Simulation summary

Within r2SCAN, m-phase Hf₀.₅Zr₀.₅O₂ with P21/c symmetry (epitaxially strained to the (111) plane of the polar phase at +2% biaxial strain, in its own lowest-energy orientation, single Hf₁₆Zr₁₆O₆₄ SQS) (remark: not checked against measurements) is found to have a direction-averaged clamped-strain static permittivity of 20.1, a static κ normal to the film at fixed strain, with the long axis about 55° and the 2-fold axis about 55° off the film normal and the normal in the obtuse angle of 20.9, a direction-averaged optical permittivity of 4.85, a lowest principal low-frequency permittivity at constant strain, electronic plus ionic of 16.6, a middle principal static relative permittivity at fixed strain of 21.4 and a largest principal static εr at constant strain of 22.3. Within LDA, Er-doped monoclinic ZrO₂ (P21/c) with Er on 6.25% of cation sites and charge-compensating vacancies on 1.56% of O sites (epitaxially strained to the (001) plane of the polar phase at 0% biaxial strain, in its own lowest-energy orientation, single Zr₃₀Er₂O₆₃ SQS) (remark: not checked against measurements) is found to have a direction-averaged clamped-strain static permittivity of 18.9, a static εzz at fixed strain, z along the film normal, the long axis along z and the twofold axis normal to z of 16.0, a direction-averaged optical permittivity of 5.22, a lowest principal low-frequency permittivity at constant strain, electronic plus ionic of 15.8, a middle principal static relative permittivity at fixed strain of 19.9 and a largest principal static εr at constant strain of 21.0. Within r2SCAN+rVV10, Zn-doped monoclinic Hf₀.₅Zr₀.₅O₂ (P21/c) with Zn on 3.12% of cation sites and charge-compensating vacancies on 1.56% of O sites (fully relaxed, single Zr₁₆Hf₁₅ZnO₆₃ SQS) is found to have a direction-averaged clamped-strain static permittivity of 18.4, a lowest principal low-frequency permittivity at constant strain, electronic plus ionic of 15.3, a middle principal static relative permittivity at fixed strain of 19.2 and a largest principal static εr at constant strain of 20.5. Within LDA, polar orthorhombic (Pca21) Hf0.5Zr0.5O2 with Ge on 6.25% of the cation sites ((111) film at +1% biaxial strain, one quasi-random Hf15Zr15Ge2O64 cell) (remark: not checked against measurements) is found to have a direction-averaged clamped-strain static permittivity of 24.5, a static relative permittivity εr along the film normal at constant strain of 24.4, a direction-averaged optical permittivity of 5.28, an εaa(0) at fixed strain, a being the long axis of 20.0, an εb at fixed strain (static) of 27.0 and a static dielectric tensor component ε33 at fixed strain, with 3 along the polar axis c of 26.5. tetragonal P42/nmc ZrO₂ co-doped with Gd on 6.25% of cation sites and F on 3.12% of anion sites (fully relaxed, single Zr₃₀Gd₂O₆₂F₂ SQS) was studied in LDA (remark: the same calculation in r2SCAN+rVV10 missed its lab check), where its direction-averaged clamped-strain static permittivity equals 37.5, its lowest principal low-frequency permittivity at constant strain, electronic plus ionic equals 21.7, its middle principal static relative permittivity at fixed strain equals 44.3 and its largest principal static εr at constant strain equals 46.5. Mg-doped monoclinic Hf₀.₅Zr₀.₅O₂ (P21/c) with Mg on 6.25% of cation sites and charge-compensating vacancies on 3.12% of O sites (fully relaxed, single Hf₁₅Zr₁₅Mg₂O₆₂ SQS) was studied in r2SCAN+rVV10, where its direction-averaged clamped-strain static permittivity equals 17.6, its lowest principal low-frequency permittivity at constant strain, electronic plus ionic equals 15.3, its middle principal static relative permittivity at fixed strain equals 18.3 and its largest principal static εr at constant strain equals 19.3. Ce-substituted Pca2₁ ZrO₂, 6.25% of cation sites (fully relaxed, single Zr₃₀Ce₂O₆₄ SQS) was studied in PBEsol, where its direction-averaged clamped-strain static permittivity equals 27.8, its εaa(0) at fixed strain, a being the long axis equals 23.7, its εb at fixed strain (static) equals 30.0 and its static dielectric tensor component ε33 at fixed strain, with 3 along the polar axis c equals 29.6. Within r2SCAN, tetragonal (P42/nmc) HfO2 with Y on 6.25% of the cation sites, Gd on 6.25% of the cation sites and compensating vacancies on 3.12% of the O sites (stress-free, one quasi-random Hf28Y2Gd2O62 cell) (remark: the same calculation in r2SCAN+rVV10 missed its lab check; the tetragonal cell is distorted, and is tetragonal only on average) is found to have a direction-averaged clamped-strain static permittivity of 34.4, a lowest principal low-frequency permittivity at constant strain, electronic plus ionic of 30.1, a middle principal static relative permittivity at fixed strain of 31.3 and a largest principal static εr at constant strain of 41.7. Hf₀.₅Zr₀.₅O₂ with the monoclinic P21/c structure and dual cation substitution by Sc (3.12%) and Ta (3.12%) (fully relaxed, single Hf₁₅Zr₁₅ScTaO₆₄ SQS) was studied in PBEsol, where its direction-averaged clamped-strain static permittivity equals 19.6, its lowest principal low-frequency permittivity at constant strain, electronic plus ionic equals 16.0, its middle principal static relative permittivity at fixed strain equals 20.4 and its largest principal static εr at constant strain equals 22.4. Within r2SCAN, P21/c HfO₂ co-doped with 6.25% Ta on the cation sublattice and 3.12% N on the anion sublattice (fully relaxed, single Hf₃₀Ta₂O₆₂N₂ SQS) is found to have a direction-averaged clamped-strain static permittivity of 18.4, a lowest principal low-frequency permittivity at constant strain, electronic plus ionic of 14.9, a middle principal static relative permittivity at fixed strain of 19.5 and a largest principal static εr at constant strain of 20.7. Within PBEsol, polar orthorhombic (Pca21) ZrO2 with Sr on 6.25% of the cation sites and Mo on 6.25% of the cation sites (stress-free, one quasi-random Zr28Sr2Mo2O64 cell) (remark: functionals disagree widely) is found to have a direction-averaged clamped-strain static permittivity of 31.7, an εaa(0) at fixed strain, a being the long axis of 24.6, an εb at fixed strain (static) of 34.2 and a static dielectric tensor component ε33 at fixed strain, with 3 along the polar axis c of 36.3. ZrO₂ with the monoclinic P21/c structure and 6.25% cationic substitution by Ce (epitaxially strained to the (001) plane of the polar phase at +2% biaxial strain, in its own lowest-energy orientation, single Zr₃₀Ce₂O₆₄ SQS) was studied in PBEsol (remark: not checked against measurements), where its direction-averaged clamped-strain static permittivity equals 21.3, its εr,⊥ (static, clamped), long axis and twofold axis in the film's plane equals 24.0, its direction-averaged optical permittivity equals 5.41, its lowest principal low-frequency permittivity at constant strain, electronic plus ionic equals 18.2, its middle principal static relative permittivity at fixed strain equals 21.6 and its largest principal static εr at constant strain equals 24.0. polar orthorhombic (Pca21) Hf₀.₅Zr₀.₅O₂ with Pb on 6.25% of the cation sites and compensating vacancies on 3.12% of the O sites (fully relaxed, single Hf₁₅Zr₁₅Pb₂O₆₂ SQS) was studied in r2SCAN+rVV10, where its direction-averaged clamped-strain static permittivity equals 23.8, its εaa(0) at fixed strain, a being the long axis equals 21.7, its εb at fixed strain (static) equals 24.2 and its static dielectric tensor component ε33 at fixed strain, with 3 along the polar axis c equals 25.7. Within r2SCAN, polar orthorhombic (Pca21) Hf₀.₅Zr₀.₅O₂ with Ca on 6.25% of the cation sites and compensating vacancies on 3.12% of the O sites ((001)-oriented film at 0% biaxial strain, single Hf₁₅Zr₁₅Ca₂O₆₂ special quasirandom structure) (remark: not checked against measurements) is found to have a direction-averaged clamped-strain static permittivity of 23.4, a static relative permittivity εr along the film normal at constant strain of 25.7, a direction-averaged optical permittivity of 4.73, an εaa(0) at fixed strain, a being the long axis of 20.5, an εb at fixed strain (static) of 24.1 and a static dielectric tensor component ε33 at fixed strain, with 3 along the polar axis c of 25.7. polar orthorhombic (Pca21) ZrO₂ with La on 6.25% of the cation sites and compensating vacancies on 1.56% of the O sites ((111)-oriented film at -3% biaxial strain, single Zr₃₀La₂O₆₃ special quasirandom structure) was studied in r2SCAN (remark: not checked against measurements), where its direction-averaged clamped-strain static permittivity equals 33.1, its static relative permittivity εr along the film normal at constant strain equals 34.1, its direction-averaged optical permittivity equals 4.97, its εaa(0) at fixed strain, a being the long axis equals 21.9, its εb at fixed strain (static) equals 28.5 and its static dielectric tensor component ε33 at fixed strain, with 3 along the polar axis c equals 49.0. Within PBEsol, polar orthorhombic (Pca21) HfO₂ with La on 6.25% of the cation sites and compensating vacancies on 1.56% of the O sites ((111)-oriented film at +1% biaxial strain, single Hf₃₀La₂O₆₃ special quasirandom structure) (remark: not checked against measurements) is found to have a direction-averaged clamped-strain static permittivity of 24.6, a static relative permittivity εr along the film normal at constant strain of 23.7, a direction-averaged optical permittivity of 5.10, an εaa(0) at fixed strain, a being the long axis of 21.7, an εb at fixed strain (static) of 26.4 and a static dielectric tensor component ε33 at fixed strain, with 3 along the polar axis c of 25.9. Within PBEsol, MgO in the rock-salt structure with Be occupying 2 of the 16 Mg sites in the cell (one quasi-random cell, (001) film at +1% biaxial strain, space group P1, pseudocubic axes a ≤ b, single domain at 0 K and fixed strain) (remark: the same calculation in r2SCAN+rVV10 missed its lab check; r2SCAN+rVV10 misses the rise in permittivity seen in real (Be,Mg)O films) is found to have a directionally averaged static relative permittivity εr of 10.6, a static dielectric constant εs normal to the film plane of 9.39, a static dielectric constant along a of 10.9, a static dielectric tensor component εbb of 11.6 and a zero-frequency relative permittivity for E ∥ c of 9.39. Within r2SCAN+rVV10, Ti-substituted Pca2₁ Hf₀.₅Zr₀.₅O₂, 6.25% of cation sites ((111)-oriented film at +2% biaxial strain, single Hf₁₅Zr₁₅Ti₂O₆₄ special quasirandom structure) (remark: not checked against measurements) is found to have a direction-averaged clamped-strain static permittivity of 27.9, a static relative permittivity εr along the film normal at constant strain of 26.4, a direction-averaged optical permittivity of 4.98, an εaa(0) at fixed strain, a being the long axis of 22.6, an εb at fixed strain (static) of 30.2 and a static dielectric tensor component ε33 at fixed strain, with 3 along the polar axis c of 30.9. Sc-doped monoclinic HfO₂ (P21/c) with Sc on 6.25% of cation sites and charge-compensating vacancies on 1.56% of O sites (fully relaxed, single Hf₃₀Sc₂O₆₃ SQS) was studied in r2SCAN+rVV10, where its direction-averaged clamped-strain static permittivity equals 17.1, its lowest principal low-frequency permittivity at constant strain, electronic plus ionic equals 14.3, its middle principal static relative permittivity at fixed strain equals 17.7 and its largest principal static εr at constant strain equals 19.1. Ce-substituted Pca2₁ Hf₀.₅Zr₀.₅O₂, 6.25% of cation sites ((111)-oriented film at +2% biaxial strain, single Hf₁₅Zr₁₅Ce₂O₆₄ special quasirandom structure) was studied in PBEsol (remark: not checked against measurements), where its direction-averaged clamped-strain static permittivity equals 28.3, its static relative permittivity εr along the film normal at constant strain equals 26.8, its direction-averaged optical permittivity equals 5.49, its εaa(0) at fixed strain, a being the long axis equals 23.7, its εb at fixed strain (static) equals 31.1 and its static dielectric tensor component ε33 at fixed strain, with 3 along the polar axis c equals 30.2. tetragonal (P42/nmc) ZrO2 with Ta on 3.12% of the cation sites and N on 1.56% of the anion sites (stress-free, one quasi-random Zr31TaO63N cell) was studied in LDA (remark: the same calculation in r2SCAN+rVV10 missed its lab check), where its direction-averaged clamped-strain static permittivity equals 41.4, its lowest principal low-frequency permittivity at constant strain, electronic plus ionic equals 20.8, its middle principal static relative permittivity at fixed strain equals 51.4 and its largest principal static εr at constant strain equals 51.9. Within LDA, anatase TiO2 with 4 interstitial H and 1 Ti vacancy in 16 formula units (lowest-energy configuration found, relaxed to zero stress, space group P4̄, parent anatase axes with a ≤ b, single domain at 0 K and constant strain) (remark: the same calculation in r2SCAN+rVV10 missed its lab check) is found to have a directionally averaged static relative permittivity εr of 42.7, a static dielectric constant along a of 51.8, a static dielectric tensor component εbb of 51.8 and a zero-frequency relative permittivity for E ∥ c of 24.4. the tetragonal polymorph of HfO₂ (P42/nmc) with germanium replacing 25% of the host cations (fully relaxed, single Hf₂₄Ge₈O₆₄ SQS) was studied in r2SCAN (remark: the same calculation in r2SCAN+rVV10 missed its lab check; the tetragonal cell is distorted, and is tetragonal only on average; the cell is held, and may deform if free), where its direction-averaged clamped-strain static permittivity equals 26.6, its lowest principal low-frequency permittivity at constant strain, electronic plus ionic equals 16.6, its middle principal static relative permittivity at fixed strain equals 28.1 and its largest principal static εr at constant strain equals 35.2. perovskite SrTiO3 with 1 Mg for Ti and 2 Nb for Ti in 8 formula units (lowest arrangement found, stress-free, space group P1, pseudocubic axes a ≤ b ≤ c, single domain at 0 K and fixed strain) was studied in LDA (remark: the same calculation in r2SCAN+rVV10 missed its lab check; functionals disagree over twofold along one direction; the cell is polar, so this may be a frozen ferroelectric's response; omits the quantum motion that keeps real SrTiO3 non-polar), where its directionally averaged static relative permittivity εr equals 231, its static dielectric constant along a equals 304, its static dielectric tensor component εbb equals 320 and its zero-frequency relative permittivity for E ∥ c equals 68.7.